Simulation summary

Within r2SCAN molecular dynamics, the recoil ejection of SiH3 from the surface of Si(111), with one H on each top Si atom, then modified (added H: 6.9 per nm²) (1.15 nm² cell, 0 K, one simulation of a 3.853 eV kick along the outward normal to the whole SiH3 unit, which is anchored by 1 Si-Si bond and whose Si sits 0.68 Å below the top atom) is found to have a maximum magnitude of the restoring force acting on the outgoing SiH3 of 2.04 eV/Å, an outward z-displacement of SiH3 at the point of maximum force of 0.66 angstrom, a polar emission angle of SiH3 on clearing the surface of 12 degrees, a lateral center-of-mass kinetic energy of SiH3 upon detachment from the surface of 0.01 eV, a ro-vibrational KE of SiH3 upon detachment from the surface of 0.00 eV and a kinetic energy E_k of the slab as the SiH3 comes free of the surface of 0.31 eV.